Calculated properties

crystal; symmetry; system; theory; remark; result
Co(acac)3 adsorbed on Co/Si-terminated CoSi(100) precovered with 20.5 Co per nm²; -; 1.56 nm² cell, acac: acetylacetonate; rev-vdW-DF2; -; "shortest bond from adsorbate C to surface Co 1.97 Å; shortest bond from adsorbate O to surface Co 1.95 Å; shortest bond from adsorbate H to surface Co 1.70 Å; longest C-C bond length within the adsorbate 1.51 Å; longest Co-O bond length within the adsorbate 1.96 Å; longest C-O bond length within the adsorbate 1.42 Å"
NiSi2; Fm-3m; Al on Si's site, rich limits set by the pure elements or spontaneous vacancies, ignoring other compounds; optB86b-vdW on r2SCAN geometries; not checked against measurements; "solution energy (Ni-rich, Al from bulk Al) -1.29 eV; solution energy (Si-rich, Al from bulk Al) -0.79 eV"
non-crystalline In–Ga–Zn oxide with [In]:[Ga]:[Zn] = 2:1:1; -; "O atom (bonded to 2 In, 1 Ga and 1 Zn; 3.18 Å from the defect) at an O vacancy holding one H (charge -1; as H on metal; the missing O was bonded to 1 Ga and 2 Zn; nearest metals Zn at 1.6 Å, Ga at 1.6 Å, Zn at 2.6 Å, Zn at 2.7 Å and Zn at 3.4 Å)"; DFT (r2SCAN); "not checked against measurements; a learned potential made the glass; it may ionize in a larger cell; metals trap two of the electrons, and in HSE06 such forms are almost never as stable as charge +1; without the cell's charged background, about 0.2 eV higher per unit of positive charge; with the core hole its sign may differ"; "initial-state O 1s binding-energy shift (relative to its element's mean in the defect-free film) -0.07 eV; initial-state O 1s binding-energy shift (relative to the same atom without the defect) 0.01 eV"
InAl₃As₄; P-43m, no. 215; Be substitutional on In (Be_In), an ordered alloy; DFT (r2SCAN); -; "distance from the Be atom to its nearest neighbour, As (charge -1) 2.31 Å; displacement of the Be atom from the lattice site (charge -1) 0.00 Å"
(2×1) dimer reconstruction of silicon (100) bearing one chemisorbed hydrogen atom on each dimer atom; -; reaction Si-H* + SiH2(NHtBu)2 → Si-NHtBu* + SiH3(NHtBu) (ligand's swap with surface hydrogen), 1.18 nm² cell; rev-vdW-DF2//r2SCAN+rVV10; not checked against measurements; "activation barrier (from the adsorbed state) 1.36 eV; transition-state energy (relative to the separated reactants) 0.76 eV; reverse barrier (from the adsorbed products) 1.19 eV; overall barrier (largest rise from any state to a later one, desorption included) 1.36 eV"
amorphous In-Ga-Zn oxide (In:Ga:Zn = 10:1:1); -; "O atom (bonded to 3 In and 1 Ga; 3.37 Å from the defect) at an O vacancy with one H 3.6 Å away (charge -1; as H on metal; the missing O was bonded to 3 In and 1 Zn; the metals nearest to the vacant site are In at 1.7 Å, In at 2.0 Å, In at 2.3 Å, In at 3.5 Å and In at 3.9 Å)"; LAK on r2SCAN geometries; "such values missed their lab check; a learned potential made the glass; it may ionize in a larger cell; metals trap two of the electrons, and in HSE06 such forms are almost never as stable as charge +1"; quadrupole coupling C_Q of ¹⁷O 3.68 MHz
perovskite (BaZrO₃)_8 cell with Y occupying 1 and Ta occupying 1 of the Zr positions; -; lowest arrangement found, stress-free, space group P4/m, pseudocubic axes a ≤ b ≤ c; PBEsol on r2SCAN+rVV10 geometries; not checked against measurements; "mean Born effective charge of Ta along a 7.25 e; mean Born effective charge of Ta along b 7.25 e; mean Born effective charge of Ta along c 6.73 e; mean Born effective charge of Y along a 4.62 e; mean Born effective charge of Y along b 4.62 e; mean Born effective charge of Y along c 4.55 e"
cubic Sc2O3; Ia-3; Al on Sc's site next to a vacancy of O, in its lowest form at each charge; DFT (r2SCAN); not checked against measurements; "relaxation volume (charge 0) -7.5 Å³; slope of the formation energy with tensile biaxial strain in the (001) plane (charge 0, minimum over orientations) 79 meV/%; slope of the formation energy with tensile biaxial strain in the (001) plane (charge 0, maximum over orientations) 112 meV/%; slope of the formation energy with tensile strain under uniaxial stress along [110] (charge 0, minimum over orientations) 26 meV/%; slope of the formation energy with tensile strain under uniaxial stress along [110] (charge 0, maximum over orientations) 55 meV/%"